Within r2SCAN+rVV10, Li2MgSnSe4 (P212121, No. 19) is found to have an energy of formation of -1.05 eV/atom.
CaGaAl3O7 (C2, No. 5) was studied in hybrid DFT (HSE06), where its energy of formation equals -2.92 eV/atom.
Within hybrid DFT (HSE06), CaNbF6 (R-3m, No. 166) is found to have a theoretical band gap of 2.24 eV.
KBaHgSeSF (Pmmn, No. 59) was studied in r2SCAN+rVV10, where its shear modulus equals 19 GPa and its Young's modulus equals 51 GPa.
Within hybrid DFT (HSE06), MgWN2 (R3m) is found to have a theoretical band gap of 1.68 eV.
thallium perrhenate (TlReO4) (I41/a, No. 88) was studied in hybrid DFT (HSE06), where its theoretical band gap equals 4.64 eV.
Within DFT (r2SCAN), the (10-10) facet of Al5C3N (P63mc, No. 186) is found to have a surface energy of 1.63 J/m2.
Within DFT (r2SCAN), the (001) surface of Cr2B (I4/mcm) (no spin) is found to have a surface energy of 3.85 J/m2.